DFT results

At the harmonic transition-state theory on rev-vdW-DF2 level, the reaction Ru(cymene)(chd)* + O* → Ru(cyclo[C(C(CH3)2)CHCHC(CH3)CHCH])(chd)* + OH* on Ru(0001) (chd: 1,3-cyclohexadiene, cymene: p-cymene) (remark: this method missed its lab check on barriers; a bond is so stretched that an adsorbate may be little more than its pieces) shows a log10 of the backward rate constant in s⁻¹ (300 °C, per site at unit coverages) of -12.3.
According to harmonic transition-state theory on r2SCAN+rVV10//rev-vdW-DF2, the bond-breaking step Si2H6* → SiH3SiH2* + H* on chlorine-precovered molybdenum (110), 5.3 Cl nm⁻² (1.12 nm² cell) (remark: the same calculation in rev-vdW-DF2 missed its lab check on clean surfaces' barriers; the layer rearranges into a higher form than its reference, and a lower one may exist; an adsorbate has partly split; an adsorbed state may be short-lived) has a log10 of the backward rate constant in s⁻¹ (300 °C, per site at unit coverages) of 13.1.
According to harmonic transition-state theory on optB88-vdW//rev-vdW-DF2, the reaction SiCH3* + H* → CH4* + Si* on Si-terminated C54-TiSi2(111) (remark: the same calculation in rev-vdW-DF2 missed its lab check on barriers; the surface itself rearranges) has a log10 of the backward rate constant in s⁻¹ (300 °C, per site at unit coverages) of -7.2.
At the harmonic transition-state theory on RPBE//rev-vdW-DF2 level, the formation of Mo* and Br* from MoBr* on Si-terminated tetragonal MoSi2(112) precovered with 12.1 × 10¹⁴ O atoms/cm² (1.24 nm² cell) (remark: the surface itself rearranges; the layer rearranges into a higher form than its reference, and a lower one may exist; an adsorbed atom has sunk below the surface; the layer has a lower arrangement that the search missed; may include a further rebuilding of the surface) shows a log10 of the backward rate constant in s⁻¹ (300 °C, per site at unit coverages) of 7.5.